First-principles data

- the reaction CH2C(CH)O* → CH2C(C)O* + H* on Ru(0001): rev-vdW-DF2 (remark: this method missed its lab check) activation barrier from the adsorbed reactant 0.37 eV
- HCOOH* → COOH* + H* on Mo(321): rev-vdW-DF2 (remark: this method missed its lab check) activation barrier from the adsorbed reactant 0.31 eV, energy of the transition state relative to the gas-phase reactant -1.45 eV